First-principles data

rhombohedral lead zirconium titanium oxide Pb2ZrTiO6 in R3m, Zr-site Mo by HSE => nearest-neighbour Mo–O distance, charge state -1 2.07 angstrom, Mo displacement from the ideal lattice site, charge state -1 0.13 angstrom, nearest-neighbour Mo–O distance, charge state -3 2.05 angstrom, Mo displacement from the ideal lattice site, charge state -3 0.13 angstrom
HfO2 in Pca21, Mo on Hf's site by DD-RSH-CAM => nearest-neighbour Mo–O distance, charge state -4 2.10 angstrom, Mo displacement from the ideal lattice site, charge state -4 0.71 angstrom